Task: estimate the r²SCAN+rVV10 result for thorium tetrachloride (space group I422).
Answer: formation energy from the elements -2.47 eV per atom
When ThCl4 (orthorhombic) is measured, the formation enthalpy is -1186.6 kJ/mol (298 K).

Task: estimate the r²SCAN+rVV10 result for Ca₄P₂Te (space group R-3m).
Answer: volume per atom 28.1 Å³ per atom

Task: estimate the r2SCAN result for TaV3Ru2B4 (space group Amm2) (no spin).
Answer: calculated energy gap 0.00 eV

Task: estimate the r2SCAN result for Mn₃Ca₃Sr₂O₁₂ (space group I4mm).
Answer: volume per atom 12.4 Å³ per atom

Task: estimate the r2SCAN result for Ba₃PBr₃ (space group Pmmm).
Answer: formation energy from the elements -2.12 eV per atom

Task: estimate the derived from G0W0 with the Wannier-Mott model (from r²SCAN) result for Mg₂NaPS (space group P3m1).
Answer: calculated absolute difference between the optical band gap and 3.1 eV 0.38 eV

Q: What does r2SCAN give for CaGeN (space group P4/nmm)?
A: The formation energy from the elements is -0.78 eV per atom.

Q: What does r²SCAN+rVV10 give for Gd(OH)₂Cl·H₂O (space group P2₁/m)?
A: The mass per unit volume is 4.18 g/cm³, the energy above the lowest-energy combination of other phases is 24 meV per atom and the E_coh is 4.49 eV per atom.